Computed values

| Formula | Symmetry | System | Method | Remark | Result |
|---|---|---|---|---|---|
| MgZrN2(100) surface | #141 | - | r²SCAN | - | surface energy per unit area 1.3 J/m2 |
| AlSb3O6 | #36 | - | r²SCAN with spin-orbit coupling | - | valence-band-edge spin splitting calculated with r²SCAN 3 meV; CB-edge spin splitting Δc from r2SCAN 52 meV; ΔE_valley (VBM, r2SCAN) 0.000 meV |
| GeC6As2H18Cl4(10-1) surface | #14 | - | r²SCAN+rVV10 | - | surface energy per unit area 0.1 J/m2 |
| BaCaSi(001) surface | #62 | - | r²SCAN | - | surface energy per unit area 0.6 J/m2 |
| SnGe | F-43m | - | RPBE | on (100) | double-layer capacitance (RPBE) 14.3 μF/cm²; PZC (RPBE) -0.63 V |
| CsBa2Cr2F11 | I4/mmm | - | r²SCAN+U | - | bulk modulus 43 GPa |
| ordered GeTe0.5Se0.5 | #166 | - | r²SCAN, harmonic | - | min ω_opt(Γ) (r2SCAN, < 0 if imaginary) -119 cm-1; r2SCAN wavenumber of the highest optical mode at Γ excluding the non-analytical term 169 cm-1; r2SCAN frequency of the softest cell-doubling mode (imaginary shown as negative) -72 cm-1; largest-magnitude imaginary frequency in the r2SCAN phonon spectrum (shown as negative, 0 if none) -119 cm-1; highest r2SCAN phonon frequency 190 cm-1 |
| Cu8Hg3WSi4Te8Se8 | #5 | - | r²SCAN+rVV10 | - | modulus of rigidity 22 GPa; Young's modulus of elasticity 58 GPa |
| MnSnI4 | #12 | - | r²SCAN+U | - | heat of formation -0.7 eV per atom |
| CrZrSbO6 | #102 | - | HSE06 | - | volume 11 Å3/atom |
| Heusler Ru2TaGa | - | - | r²SCAN | - | heat of formation -0.7 eV per atom |
| In2SnBr6 | R3 | - | r²SCAN+rVV10 | - | bulk modulus 15 GPa |
| Tl2Cu2SnTe4 | Fmm2 | neutral Te vacancy, Te-rich | HSE06 | - | ΔEf 0.9 eV |
| SrSnGeO5(110) surface | #2 | - | band alignment in G0W0 (on r²SCAN's bands) | - | G₀W₀ ionisation potential (IP) 8.54 eV; G0W0 electron affinity of the most stable surface 3.31 eV |
| Mn14FeCo | #123 | - | r²SCAN | - | maximum local magnetic moment 3.78 μ_B; magnetisation μ0M 0.52 T; absolute spin polarisation at the Fermi level 19 % |
| La2MoO6 | #121 | - | r²SCAN | - | energy of the self-trapped electron level below the conduction band edge 2.01 eV; self-trapping energy of the electron polaron 0.87 eV; self-trapping energy EST of an electron polaron on a metal or metalloid atom 0.87 eV |